First-principles data

Compound, Space group, System, Method, Remark, Result
Ir2RuW, "P4/mmm, no. 123", -, MS2, -, N(E) within ~0.2 eV of E_F 0.457 states/eV per atom; average v_F 5.540 10⁵ m/s
Pt2YCa, "P4/mmm, no. 123", "+1.5% [001] uniaxial strain, lateral dimensions fixed", MS0, doubtful, average v_F 6.902 10⁵ m/s